DFT (PBEsol) run on bare Mo(110), band of the C-H stretch of CH3 bonded to three Mo (one mode per cell) at the reacting site after the step AlMe2(OiPr) → AlMe(OiPr)* + Me*, 1.1 nm² cell (remark: such values missed their lab check in r2SCAN+rVV10; the product may have lower forms) finished: ω_harm = 2766 cm⁻¹
r²SCAN+rVV10 run on (101)-oriented alpha-cristobalite SiO2 with 4.9 Q3 Si-OH surface sites per nm², band of the bend of OH bonded to Hf and Si (one mode per cell) at the reacting site after the step Hf-O-H* + GaMe3 → Hf-O-GaMe2* + CH4 (earlier: HfCl4 binds at O-H and loses Cl as HCl, then H2O replaces the grafted group's Cl with OH, releasing HCl (three times)), cell area 1.6 nm² (remark: such values missed their lab check in r2SCAN+rVV10; the product may have lower forms) finished: ω_harm = 992 cm⁻¹
rev-vdW-DF2 run on clean Si(001)-2×1, with its top two layers of Ge, band of the rock of AsH2 bonded to Ge (one mode per cell) at the reacting site after the step AsH3(g) → AsH2* + H* (at the two atoms of one dimer (bare Ge and bare Ge)), cell area 2.4 nm² (remark: the product may have lower forms) finished: ω_harm = 589 cm⁻¹
r2SCAN meta-GGA run on hexagonal La2O3 (space group P-3m1), defect pair of an Al-for-La substitution and a Hf-for-La substitution (Al(La)–Hf(La)), charge -1, C1 symmetry, local vibrational mode: the 4th highest of 4 found about its light atoms, mainly a stretch of O-Al (remark: its lab check passed, but had no case like this) finished: harmonic vibrational wavenumber = 593 cm⁻¹, harmonic LVM frequency with one ¹⁶O located 1.83 Å from the defect Al replaced by ¹⁸O = 577 cm⁻¹
rev-vdW-DF2 run on InGaZnO4 (amorphous, surface OH: 6.9 nm⁻²), band of the antisymmetric C-H stretch of CH3 bonded to Si (the lower in wavenumber of 2 such; one mode per cell) at the reacting site after the step O-H* + O-SiMe2(NMe2)* → (O)2SiMe2* + HNMe2 (earlier: SiMe2(NMe2)2 binds at O-H and loses NMe2 as HNMe2), cell area 1.2 nm² (remark: such values missed their lab check in r2SCAN+rVV10; one small patch, and a learned potential made the glass; the product may have lower forms) finished: ω_harm = 2977 cm⁻¹
DFT (PBEsol) run on hydroxylated monoclinic HfO2(-111), with 2.3 terminal OH and 2.3 bridging OH per nm², band of the bend of OH bonded to two Hf (the higher in wavenumber of 2 such; one mode per cell) at the reacting site before the step OH* + MeSO3H → O3SMe* + H2O, 1.3 nm² cell (remark: such values missed their lab check in r2SCAN+rVV10) finished: ω_harm = 1147 cm⁻¹
DFT (PBEsol) run on β-Si3N4(0001) with 6.0 NH2 and 6.0 NH per nm², band of the scissor of NH2 bonded to Si (2 modes per cell) at the reacting site after the step N-H* + Si(nPr)(OMe)3 → N-Si(nPr)(OMe)2* + MeOH, 1.5 nm² cell (remark: such values missed their lab check in r2SCAN+rVV10; the product may have lower forms) finished: intensity-weighted ⟨ν̃_harm⟩ = 1440 cm⁻¹
RPBE at r²SCAN's lattice run on zincblende AlAs (space group F-43m), defect pair of a C-for-As substitution and an As vacancy (C(As)–V(As)), charge +2, Cs symmetry, local vibrational mode: the 2nd highest of 8 (remark: the structure may be metastable in r2SCAN) finished: vibrational wavenumber in the harmonic approximation using a cell with 64 sites and a single k point = 631 cm⁻¹
rev-vdW-DF2 run on hydroxylated α-Al2O3(0001) surface with 5.1 terminal and 5.1 bridging OH groups per nm², band of the antisymmetric Al-O stretch of OH bonded to three Al (mixed with the bend of OH bonded to Al; motion of the slab's own bonds; 9 modes per cell), cell area 1.4 nm² (remark: such values missed their lab check in r2SCAN+rVV10) finished: intensity-weighted ⟨ν̃_harm⟩ = 616 cm⁻¹
r2SCAN meta-GGA run on zinc-blende InP (space group F-43m), interstitial O, charge 0, C1 but nearly Cs symmetry, local vibrational mode: the 5th highest of 5 found about its light atoms, in a phonon gap (remark: its lab check passed, but had no case like this; the defect has a further local mode, which wasn't calculated) finished: harmonic vibrational wavenumber = 196 cm⁻¹, harmonic LVM frequency with the defect's ¹⁶O replaced by ¹⁸O = 191 cm⁻¹
r2SCAN meta-GGA run on wurtzite GaN (space group P6_3mc), defect pair of a Mg-for-Ga substitution and interstitial Be (Mg(Ga)–Be(i)), charge +1, Cs symmetry, local vibrational mode: the 7th highest of 8, mostly of atoms other than the defect's Be, in a phonon gap (remark: its lab check passed, but had no case like this) finished: harmonic vibrational wavenumber = 369 cm⁻¹, harmonic wavenumber (²⁶Mg in place of ²⁴Mg at a Mg 2.26 Å from the defect's Be) = 365 cm-1
PBEsol at r²SCAN's lattice run on zincblende GaAs, defect pair of a C-for-As substitution and a Si-for-Ga substitution (C(As)–Si(Ga)), charge 0, C3v symmetry, local vibrational mode: the 3rd highest of 4, 2-fold degenerate finished: vibrational wavenumber in the harmonic approximation using a cell with 64 sites and a single k point = 339 cm⁻¹
DFT (PBEsol) run on p(2×2) asymmetric-dimer phase of bare Ge(100), band of the skeletal bend at N bonded to two C, Ge and Hf (mixed with the Ge-N stretch of N bonded to two C, Ge and Hf; skeletal bend at Hf bonded to two Ge and three N; the 2nd highest in wavenumber of 3 such; 3 modes per cell) at the reacting site after the step Hf(NEtMe)4 → Hf(NEtMe)3* + NEtMe*, cell area 1.3 nm² (remark: another conformer than in r2SCAN+rVV10; the product may have lower forms) finished: intensity-weighted ⟨ν̃_harm⟩ = 442 cm⁻¹
rev-vdW-DF2 run on Ru(0001) with no preadsorbed species, band of the symmetric Ru-N stretch of NH2 bonded to two Ru (one mode per cell) at the reacting site after the step NH3 → NH2* + H* (NH3 dissociates at a bond to H), cell area 1.0 nm² (remark: such values missed their lab check in r2SCAN+rVV10; the product may have lower forms) finished: ω_harm = 506 cm⁻¹